With r²SCAN+D3(BJ), we obtain for Sc2GaN3 in Immm a volume per atom of 10.7 Å^3/atom. With PBE, we obtain for the (1 0 0) facet of Ti3CN2 in P21/m, No. 11 (5.2 Å thick) a workfunction of 3.80 eV. Calculations on a neutral Pb vacancy in PZT 50/50 in P4mm, No. 99 (30-atom simulation cell) with PBE yield an average outward displacement of the defect's nearest neighbors of -0.014 angstrom and a maximum atomic displacement in the host lattice of 0.650 angstrom. With PBE, we obtain for an In dopant on a Mn site in thortveitite-type manganese pyrovanadate (1 of 6 replaced) (remark: not the ground state) a unit-cell parameter a of 6.400 angstrom, a cell length b of 8.840 angstrom, a unit-cell edge length c of 5.077 angstrom, an average distance from the impurity site to the 6 nearest atoms of 2.199 angstrom and a change in cell volume per atom of 1.302 %.